Computed values

r²SCAN+U predicts that triclinic Sr7Cu16CoO24 [P1] has a shear modulus of 45 GPa and a Young's modulus of 116 GPa. RPBE predicts that a (0001)-oriented trigonal BaThPd2P2 surface [P-3m1] has an adsorption energy of H by RPBE of -0.35 eV. r²SCAN+rVV10 predicts that trigonal BiSb2Te3 [P-3m1] has a volume of 33.4 Å³/atom. r²SCAN+rVV10 gives a (123)-oriented tetragonal K2TeBr2Cl4 surface [I4/m] a surface energy of 0.19 J/m2. r²SCANh predicts that monoclinic Ag40BiSb7S32 [Cm] has an energy of formation of -0.21 eV/atom. r2SCAN gives hexagonal Ti5Sn4 [P63/mcm] (remark: the magnetic order is undecided) a net moment of 0.09 μB/atom. DD-r²SCANH with spin-orbit coupling predicts that tetragonal CuBe2GaTe4 [I-42m] has an excess of the least direct gap over the band gap by DD-r2SCANH of 0.70 eV. r2SCAN predicts that cubic PrCr2Al20 [Fd-3m] has a density of 3.48 g/cm³, an energy above competing phases of 13 meV/atom and a states at Fermi level of 0.42 per eV per atom.